Computed values

formula & symmetry & theory & ΔHf [eV/atom] \\
\hline
monoclinic Ca2CrF6 & P21/c, monoclinic & r²SCAN+U & -3.6 \\
hexagonal Ti4SnC2Se & P-6m2, hexagonal & r2SCAN & -1.0 \\
orthorhombic Pt3In2Ge & Cmcm, orthorhombic & r2SCAN & -0.6 \\
monoclinic In2Ga4Bi & P2/m, monoclinic & r2SCAN & 0.1 \\
tetragonal Ni6Zn2N & P4/mmm, tetragonal & r2SCAN & -0.1 \\
trigonal CsGeVCl6 & P312, trigonal & r²SCAN+U+rVV10 & -1.5 \\
tetragonal ZrPd7Sn2 & I4/mmm, tetragonal & r2SCAN & -0.6 \\
CsAl(SO4)2 & P-3m1 & r2SCAN & -2.0 \\
orthorhombic ordered Rb0.5K0.5AgBr2 & I222, orthorhombic & r²SCAN+rVV10 & -1.2 \\
tetragonal NiSn2Te2F2 & P-4m2, tetragonal & r2SCAN & -1.0 \\
RhPt8 & I4/mmm & r2SCAN & 0.0 \\
CaYAuZn & F-43m & r2SCAN & -0.6 \\